First-principles data

FePt₂Cu [Pmmm], +1% uniaxial strain parallel to [010] / DFT (PBEsol) / distance from iron to the furthest atom in its first coordination sphere: 2.757 Å / average Poisson strain: -0.375 %
MnFe₂Pt₃Ni₆ [Pmm2], +3.6% equibiaxial strain in (100) / DFT (PBEsol) / distance from iron to the furthest atom in its first coordination sphere: 2.667 Å / strain component in the direction normal to (100): -4.289 %
FeTaO₂Se₂ [P2/m], -0.75% uniaxial strain parallel to [001] / DFT (PBEsol) / distance from iron to the furthest atom in its first coordination sphere: 2.131 Å / average Poisson strain: 0.271 %
FePt₂Ni [Pmmm], +1.2% uniaxial strain parallel to [001] / DFT (PBEsol) / distance from iron to the furthest atom in its first coordination sphere: 2.725 Å / average Poisson strain: -0.367 %